bond scission in CH3I* yielding CH3* + I* on Si-terminated HfSi(210) (axes chosen so that b < c < a)
functional: harmonic transition-state theory on RPBE//rev-vdW-DF2
log10 of the forward rate constant in s⁻¹ at 200 °C: 4.0
log10 of the forward rate constant in s⁻¹ at 300 °C: 5.5
log10 of the forward rate constant in s⁻¹ at 400 °C: 6.5
log10 of the site-normalized backward rate constant in s⁻¹ at unit coverages, 300 °C: -0.1
log10 of the fraction of gas-phase collisions with the surface that lead to reaction at 300 °C: -6.6

H abstraction from CH3CH2I* to give CH3CHI* and H* on Mo(110) bearing 1.7 PhEt per nm², 1.75 nm² cell, PhEt: ethylbenzene
functional: harmonic transition-state theory on optB88-vdW//rev-vdW-DF2
remark: the same calculation in rev-vdW-DF2 missed its lab check on clean surfaces' barriers; the barrier may be far too high, as the path may not begin at the reactant's lowest pose; the layer rearranges into a higher form than its reference, and a lower one may exist; the search may have missed a lower arrangement of the layer; the path may rise further; only an estimate, as no saddle converged; further bonds break past the saddle
log10 of the forward rate constant in s⁻¹ at 200 °C: -4.7
log10 of the forward rate constant in s⁻¹ at 300 °C: -1.6
log10 of the forward rate constant in s⁻¹ at 400 °C: 0.6

the reaction Ir(C2H4)2(acac)* → Ir(C2H4)(acac)* + C2H4* on Ir(111) precovered with 23.0 B per nm², 1.61 nm² cell, acac: acetylacetonate
functional: harmonic transition-state theory on r²SCAN+rVV10//rev-vdW-DF2
remark: the same calculation in rev-vdW-DF2 missed its lab check on clean surfaces' barriers; the layer has a lower arrangement that the search missed; the search may have missed a lower arrangement of the layer; DFT didn't follow the whole path; may be too fast, as any rise to the separated fragments isn't counted
log10 of the forward rate constant in s⁻¹ at 200 °C: 0.0
log10 of the forward rate constant in s⁻¹ at 300 °C: 2.0
log10 of the forward rate constant in s⁻¹ at 400 °C: 3.5
log10 of the fraction of gas-phase collisions with the surface that lead to reaction at 300 °C: 0.0

reaction Cu(vtms)* → Cu* + vtms* on Al/Cu-terminated θ-CuAl2(101), vtms: vinyltrimethylsilane, SiC5H12
functional: harmonic transition-state theory on RPBE//rev-vdW-DF2
remark: the saddle has no imaginary mode on a rigid slab
log10 of the forward rate constant in s⁻¹ at 200 °C: 7.3
log10 of the forward rate constant in s⁻¹ at 300 °C: 8.1
log10 of the forward rate constant in s⁻¹ at 400 °C: 8.7
log10 of the site-normalized backward rate constant in s⁻¹ at unit coverages, 300 °C: 7.9

reaction SiH3N(CH3)2* → N(CH3)2* + SiH3* on Si-terminated Mo3Si(110) precovered with 3.7 N(CH3)2 per nm², simulation cell of 1.35 nm² in the surface plane
functional: harmonic transition-state theory on rev-vdW-DF2
remark: this method missed its lab check on clean surfaces' barriers; the layer rearranges into a higher form than its reference, and a lower one may exist; the search may have missed a lower arrangement of the layer; may be too fast, as any rise to the separated fragments isn't counted
log10 of the forward rate constant in s⁻¹ at 200 °C: -2.7
log10 of the forward rate constant in s⁻¹ at 300 °C: -0.2
log10 of the forward rate constant in s⁻¹ at 400 °C: 1.6

the reaction N2O* → NO* + N* on Rh(111) precovered with 1.9 (MeCp) per nm², 1.57 nm² cell
functional: harmonic transition-state theory on RPBE//rev-vdW-DF2
remark: the reactant is unbound in this method, so this means little
log10 of the forward rate constant in s⁻¹ at 200 °C: 6.8
log10 of the forward rate constant in s⁻¹ at 300 °C: 7.8
log10 of the forward rate constant in s⁻¹ at 400 °C: 8.5

elementary step *HI → *H + *I on the Si-terminated (111) surface of CoSi2
functional: harmonic transition-state theory on RPBE//rev-vdW-DF2
remark: probably too high; no saddle, as the path falls straight to the products
log10 of the forward rate constant in s⁻¹ at 200 °C: 12.7
log10 of the forward rate constant in s⁻¹ at 300 °C: 12.9
log10 of the forward rate constant in s⁻¹ at 400 °C: 13.0
log10 of the site-normalized backward rate constant in s⁻¹ at unit coverages, 300 °C: 2.7
log10 of the fraction of gas-phase collisions with the surface that lead to reaction at 300 °C: -2.5

Ru(acac)3* ⟶ Ru(CH3C(O)CHC(CH2)O)(acac)2* + H* over Ru(10-15) at a precoverage of 4.1 CH3 nm⁻², 1.69 nm² cell, acac: acetylacetonate
functional: harmonic transition-state theory on optB88-vdW//rev-vdW-DF2
remark: the same calculation in rev-vdW-DF2 missed its lab check on clean surfaces' barriers; may be too fast, as any rise to the separated fragments isn't counted
log10 of the forward rate constant in s⁻¹ at 200 °C: 3.5
log10 of the forward rate constant in s⁻¹ at 300 °C: 5.0
log10 of the forward rate constant in s⁻¹ at 400 °C: 6.1

Al(CH3)2Cl2* dissociating to Al(CH3)2Cl* + Cl* on Al/Cu-terminated η2-CuAl(001) (b < c < a)
functional: harmonic transition-state theory on RPBE//rev-vdW-DF2
remark: no saddle, as the path falls straight to the products
log10 of the forward rate constant in s⁻¹ at 200 °C: 10.6
log10 of the forward rate constant in s⁻¹ at 300 °C: 10.9
log10 of the forward rate constant in s⁻¹ at 400 °C: 11.0
log10 of the site-normalized backward rate constant in s⁻¹ at unit coverages, 300 °C: 10.1

dissociation of adsorbed TaCl5 into adsorbed TaCl4 and adsorbed Cl on the Si-terminated (10-12) surface of TaSi2 precovered with 7.9 Cl per nm², simulation cell of 1.53 nm² in the surface plane
functional: harmonic transition-state theory on RPBE//rev-vdW-DF2
remark: the surface itself rearranges; the layer rearranges into a lower form than its reference; the layer has a lower arrangement that the search missed; the saddle has no imaginary mode on a rigid slab; counts from the reactant's rearranged layer; the top may be too high, as its layer is in a higher form than the reactant's; may include a further rebuilding of the surface; may be too fast, as any rise to the separated fragments isn't counted; the reactant is unbound in this method, so this means little
log10 of the forward rate constant in s⁻¹ at 200 °C: -24.1
log10 of the forward rate constant in s⁻¹ at 300 °C: -17.9
log10 of the forward rate constant in s⁻¹ at 400 °C: -13.4

surface reaction SiBr2Cl2_ads → SiBrCl2_ads + Br_ads on tetragonal MoSi2(110) terminated by both Mo and Si atoms
functional: harmonic transition-state theory on r²SCAN+rVV10//rev-vdW-DF2
remark: the same calculation in rev-vdW-DF2 missed its lab check on barriers; the saddle has no imaginary mode on a rigid slab; the barrier may be too low, as DFT didn't follow the whole path
log10 of the forward rate constant in s⁻¹ at 200 °C: 9.8
log10 of the forward rate constant in s⁻¹ at 300 °C: 10.3
log10 of the forward rate constant in s⁻¹ at 400 °C: 10.6
log10 of the site-normalized backward rate constant in s⁻¹ at unit coverages, 300 °C: 5.3
log10 of the fraction of gas-phase collisions with the surface that lead to reaction at 300 °C: 0.0

dissociation of adsorbed Ni(CH2CHCH2)2 into adsorbed Ni(CH2CHCH2)(CH2CHCH) and adsorbed H on Ni-terminated δ-Ni2Si(100), axes ordered b < a < c, at a CH2CHCH2 precoverage of 2.9 nm⁻², simulation cell of 1.05 nm² in the surface plane
functional: harmonic transition-state theory on r²SCAN+rVV10//rev-vdW-DF2
remark: the same calculation in rev-vdW-DF2 missed its lab check on clean surfaces' barriers; the layer rearranges into a higher form than its reference, and a lower one may exist; may be too fast, as any rise to the separated fragments isn't counted
log10 of the forward rate constant in s⁻¹ at 200 °C: 6.1
log10 of the forward rate constant in s⁻¹ at 300 °C: 7.1
log10 of the forward rate constant in s⁻¹ at 400 °C: 7.8
log10 of the reactive uptake coefficient at 300 °C, excluding site blocking by the layer: -2.4

dissociation of adsorbed MoF6 into MoF5* and F* on Si-terminated Mo5Si3(110)
functional: harmonic transition-state theory on rev-vdW-DF2
remark: this method missed its lab check on barriers; the saddle is mainly another motion than the bond's breaking; further bonds break past the saddle
log10 of the forward rate constant in s⁻¹ at 200 °C: 7.6
log10 of the forward rate constant in s⁻¹ at 300 °C: 8.5
log10 of the forward rate constant in s⁻¹ at 400 °C: 9.1
log10 of the site-normalized backward rate constant in s⁻¹ at unit coverages, 300 °C: -2.3
log10 of the fraction of gas-phase collisions with the surface that lead to reaction at 300 °C: 0.0

the reaction SiH3N(CH3)2* → SiH2N(CH3)2* + H* on Si-terminated NbSi2(10-12) precovered with 6.5 Br per nm², 1.53 nm² cell
functional: harmonic transition-state theory on RPBE//rev-vdW-DF2
remark: the surface itself rearranges; the layer rearranges into a higher form than its reference, and a lower one may exist; getting through the layer probably has a higher barrier; may be too fast, as any rise to the separated fragments isn't counted; the reactant is unbound in this method, so this means little
log10 of the forward rate constant in s⁻¹ at 200 °C: -8.6
log10 of the forward rate constant in s⁻¹ at 300 °C: -5.5
log10 of the forward rate constant in s⁻¹ at 400 °C: -3.3

the reaction Ni(CH2CHCH2)(Cp)* → Ni(Cp)* + CH2CHCH2* on Ni/Si-terminated NiSi(111) precovered with 7.8 Ni per nm², 1.16 nm² cell
functional: harmonic transition-state theory on optB88-vdW//rev-vdW-DF2
remark: the same calculation in rev-vdW-DF2 missed its lab check on clean surfaces' barriers; an adsorbed state may be short-lived; the barrier may be far too high, as the top wasn't joined to the reactant; a lower path, on which other bonds change too, may exist; no saddle, as the path falls straight to the products; may be too fast, as any rise to the separated fragments isn't counted
log10 of the forward rate constant in s⁻¹ at 200 °C: 10.7
log10 of the forward rate constant in s⁻¹ at 300 °C: 11.0
log10 of the forward rate constant in s⁻¹ at 400 °C: 11.3

the reaction Al(CH3)2(Cp)* → Al(CH3)2* + (Cp)* on Al-terminated D023-ZrAl3(110)
functional: harmonic transition-state theory on RPBE//rev-vdW-DF2
remark: the barrier may be far too high, as the path may not begin at the reactant's lowest pose
log10 of the forward rate constant in s⁻¹ at 200 °C: 9.1
log10 of the forward rate constant in s⁻¹ at 300 °C: 9.8
log10 of the forward rate constant in s⁻¹ at 400 °C: 10.2
log10 of the site-normalized backward rate constant in s⁻¹ at unit coverages, 300 °C: 4.5
log10 of the fraction of gas-phase collisions with the surface that lead to reaction at 300 °C: -8.6